DFT results

MnCo2CuN (space group P2/m), Zn incorporated on the Cu sublattice, 1 in every 6 substituted / r2SCAN meta-GGA (remark: doubtful) / substitution energy E_sub: -0.37 eV
NaGeP (space group P6_3mc), (11-20) slab, d_slab = 3.6 Å / HSE06 hybrid DFT / ionization energy: 4.02 eV
KRhF6, (11-20) film, thickness ≈ 8 Å, Cl substituted for the outermost F / HSE06 hybrid DFT (remark: doubtful: a missing or small moment may come from starting with too little spin, or none) / computed VBM–CBM gap: 0.85 eV
fergusonite lutetium orthoniobate (space group C2/c), P incorporated on the O sublattice (3-fold site), 1 in every 16 substituted / r2SCAN meta-GGA / substitution energy E_sub: 7.90 eV
Mg5Pt6Al (space group Immm) / DFT (PBEsol) / θD from elastic constants: 332.5 K
CsSrCO3F (space group Amm2), Lu incorporated on the Sr sublattice, 1 in every 4 substituted / HSE06 hybrid DFT / computed widest band gap in the vicinity of the Fermi level: 5.730 eV / computed energy of the lowest unoccupied state relative to the highest occupied state: 0.000 eV
Ga4Se3S (space group C2/m), sheet, 1 layer / HSE06+D3(BJ) (remark: doubtful: it includes the strain energy of another functional's geometry) / formation enthalpy: -0.63 eV/atom
Mg15Sc (space group P-6m2), Zn incorporated on the Mg sublattice (site 3 of 5), 1 in every 45 substituted / HSE06 hybrid DFT / substitution energy E_sub: -0.08 eV
ordered Mg0.5Zn0.5Zr2 (space group P4/mmm), Hf incorporated on the Zr sublattice (next to 4 Mg and 8 Zr), 1 in every 16 substituted / DFT-LDA / near-Fermi-level density of states (DOS, window half-width ≈ 0.4 eV): 0.963 states/eV per atom
silicon monotelluride (space group P-3m1), sheet, 2-layer slab / DFT-LDA (remark: doubtful) / WF: 3.82 eV
C15 LaRh2 (space group Fd-3m), Ni incorporated on the Rh sublattice, 1 in every 16 substituted / HISS (remark: doubtful: the average over energy may be far from the value at the Fermi level itself, and can even change the other way) / near-Fermi-level density of states (DOS, window half-width ≈ 0.4 eV): 0.376 states/eV per atom
Sc2Te, (100) film, thickness ≈ 8 Å, Hf substituted for the outermost Sc / r2SCAN meta-GGA / near-Fermi-level density of states (DOS, window half-width ≈ 0.2 eV): 1.235 states/eV per atom
ZrCo2Zn (space group P4/mmm), neutral Zr-on-Zn antisite, 32-site supercell / r2SCAN meta-GGA / near-Fermi-level density of states (DOS, window half-width ≈ 0.4 eV): 0.363 states/eV per atom
La8RuIrPt2 (space group P2/m), neutral Ru-on-Pt antisite, relative to the pure elements, supercell of 24 atoms / optB88-vdW (remark: doubtful: it includes the strain energy of another functional's geometry) / formation energy E_f: 1.35 eV
Sr2BiI, (11-20) film, thickness t ≈ 10 Å (ordered-cell indices), Sb substitution at the outermost Bi sites / HSE06 hybrid DFT / computed VBM–CBM gap: 1.49 eV
Sc3Ir2Cu (space group P4/mmm), neutral Ir-on-Sc antisite (14-fold site), 24-atom cell, from the pure elements / SOGGA (remark: doubtful: it includes the strain energy of another functional's geometry) / formation energy E_f: 1.87 eV
TiCoAl (space group Cmcm), (001) slab, d_slab = 6.0 Å / HSE06 hybrid DFT / WF: 4.22 eV
SrTi4O8 (space group R-3m), La incorporated on the Sr sublattice, 1 in every 4 substituted / HSE06 hybrid DFT / substitution energy E_sub: -0.58 eV
Na3AlF6 (space group P21/c), Pb substituting for Al, 1 in 4 / r2SCAN+rVV10 / substitution energy E_sub: 8.20 eV
In2Al3P4Sb (space group Cm), (010) slab, d_slab = 4.1 Å / HISS / computed minimum direct band gap: 2.912 eV
Fe2Co3Ge (space group P-3m1), (10-10) slab, d_slab = 10.3 Å / HSE06 hybrid DFT / WF: 3.94 eV
Mg4Au3Ga (space group P4/mmm) / r2SCAN+SOC / near-Fermi-level density of states (DOS, window half-width ≈ 0.4 eV): 0.257 states/eV per atom
lithium hexachloroiridate(IV) (space group R-3) / r2SCAN+rVV10 / formation enthalpy: -1.33 eV/atom
Ti2NiZn5 (space group I4/mmm) / DFT (PBEsol) / average volume per atom: 13.6 Å³ per atom